DFT results

crystal & symmetry & case & method & remark & isotropic ¹⁷⁷Hf hyperfine coupling a [MHz] & axial ¹⁷⁷Hf hyperfine coupling b (A∥ = a + 2b) [MHz] \\
\hline
monoclinic hafnium oxide & P2₁/c & yttrium substituting for hafnium, charge +1, spin 1, about C1 symmetry, nucleus: Hf with 7 O at 2.04 to 2.18 Å, 3.82 Å from the atom with the most spin & r2SCAN on HSE06 geometries & a lower, rearranged state exists; the isotropic part lacks core polarization & -11.8 & 0.31 \\